First-principles data

Calculations on La on Zr's site next to Ta on Zr's site in monoclinic ZrO2 (space group P21/c) (charge +1, spin 1/2, about C1 symmetry) with DFT-HSE06 (remark: a lower, rearranged state exists) yield a spin population summed over all La atoms of 0.02 electrons, a spin population summed over all O atoms of 1.02 electrons, a spin population summed over all Ta atoms of -0.02 electrons and a spin population summed over all Zr atoms of -0.02 electrons.